Cd$_{2}$S$_{5}$SeZn$_{4}$ (R3m) | PET-OMAD-S (machine-learned potential) (remark: without LO-TO splitting) | highest phonon wavenumber at q = 0 (without LO–TO splitting): 342 1/cm
AsLi$_{2}$Rb (Fm$\bar{3}$m) | vdW-DF3-opt1 (remark: without LO-TO splitting) | highest phonon wavenumber at q = 0 (without LO–TO splitting): 243 1/cm
TiNbTaN3 (Cm) | PET-OMAD-S (machine-learned potential) (remark: without LO-TO splitting) | highest phonon wavenumber at q = 0 (without LO–TO splitting): 602 1/cm
downeyite (selenium(IV) oxide) | DFT (LDA) (remark: without LO-TO splitting) | highest phonon wavenumber at q = 0 (without LO–TO splitting): 873 1/cm
CdMg$_{2}$SeTe$_{2}$ (C222) | SevenNet-l3i5 (machine-learned potential) (remark: without LO-TO splitting) | highest phonon wavenumber at q = 0 (without LO–TO splitting): 270 1/cm
MgPb$_{3}$Se$_{2}$Te$_{2}$ (R3m), biaxially strained by -1% in the (10$\bar{1}$0) plane | SevenNet-0 (machine-learned potential) (remark: without LO-TO splitting) | highest phonon wavenumber at q = 0 (without LO–TO splitting): 203 1/cm
Al$_{4}$AsP$_{2}$Sb (P$\bar{4}$2m) | DFT-PBEsol (remark: without LO-TO splitting) | highest phonon wavenumber at q = 0 (without LO–TO splitting): 395 1/cm
Ca$_{2}$CuHgP$_{2}$ (P$\bar{6}$m2) | DFT-r2SCAN (remark: without LO-TO splitting) | highest phonon wavenumber at q = 0 (without LO–TO splitting): 325 1/cm
Al$_{4}$CoPt$_{2}$ (R$\bar{3}$m), biaxially strained by +1.2% in the (0001) plane | DFT-PBEsol (remark: without LO-TO splitting) | highest phonon wavenumber at q = 0 (without LO–TO splitting): 348 1/cm
In3GaAl2Sb6 (Pmm2) | DFT-PBEsol (remark: without LO-TO splitting) | highest phonon wavenumber at q = 0 (without LO–TO splitting): 303 1/cm
NiAs-type titanium(II) selenide | PET-MAD-S 1.6 (machine-learned potential) (remark: without LO-TO splitting) | highest phonon wavenumber at q = 0 (without LO–TO splitting): 289 1/cm
Au2 K1 P1 Se4 (I222), at 1.5 GPa | HISS (remark: without LO-TO splitting) | highest phonon wavenumber at q = 0 (without LO–TO splitting): 466 1/cm
PdTa (P4/nmm), uniaxial strain ∥ [100]: +0.8% | HISS (remark: without LO-TO splitting) | highest phonon wavenumber at q = 0 (without LO–TO splitting): 211 1/cm
BiLuO$_{8}$V$_{2}$ (I$\bar{4}$) | DFT-HSE06 (remark: without LO-TO splitting) | highest phonon wavenumber at q = 0 (without LO–TO splitting): 865 1/cm
B$_{4}$NiW$_{3}$ (Cm) | DFT-r2SCAN (remark: without LO-TO splitting) | highest phonon wavenumber at q = 0 (without LO–TO splitting): 759 1/cm
CuFr$_{2}$I$_{6}$Mo (Fm$\bar{3}$m), P = 1 GPa | DFT-r2SCAN (remark: not the ground state; without LO-TO splitting) | highest phonon wavenumber at q = 0 (without LO–TO splitting): 169 1/cm
InNiF6 (R-3) | PET-OMat-S (machine-learned potential) (remark: without LO-TO splitting) | highest phonon wavenumber at q = 0 (without LO–TO splitting): 608 1/cm
Cl$_{4}$GaIn$_{2}$Na (P2/m) | DFT-r2SCAN (remark: without LO-TO splitting) | highest phonon wavenumber at q = 0 (without LO–TO splitting): 163 1/cm
CeCoGe$_{3}$ (I4mm), uniaxial strain ∥ [100]: -0.5% | DFT-r2SCAN (remark: without LO-TO splitting) | highest phonon wavenumber at q = 0 (without LO–TO splitting): 304 1/cm
Cs3AuI2 (I4/mmm) | DFT-PBEsol (remark: without LO-TO splitting) | highest phonon wavenumber at q = 0 (without LO–TO splitting): 71 1/cm
Pb3Sn3Se2Te4 (C2/m), -3% biaxial strain in the (010) plane | DFT-PBEsol (remark: doubtful: differences from other cells or methods may come from unequal k-meshes, smearings or other settings; without LO-TO splitting) | highest phonon wavenumber at q = 0 (without LO–TO splitting): 136 1/cm
AgInLaZn (F$\bar{4}$3m) | DFT-PBEsol (remark: without LO-TO splitting) | highest phonon wavenumber at q = 0 (without LO–TO splitting): 146 1/cm
AlC$_{2}$Ta (P4/mmm), constrained to the HfAlC$_{2}$ lattice | DFT-r2SCAN (remark: without LO-TO splitting) | highest phonon wavenumber at q = 0 (without LO–TO splitting): 562 1/cm
Pb$_{4}$Se$_{2}$SnTe$_{3}$ (R3m) | DFT-PBEsol (remark: without LO-TO splitting) | highest phonon wavenumber at q = 0 (without LO–TO splitting): 139 1/cm